vdW-DF-C09 gives Y3Ir7B2 (space group No. 12) a density of states within about 0.4 eV of the Fermi level of 0.742 states/eV per atom.
PET-OMat-S (machine-learned potential) gives Zr substituting for V in A15 V3Ir (space group Pm-3n) (1 in 24) a substitution energy of 0.88 eV.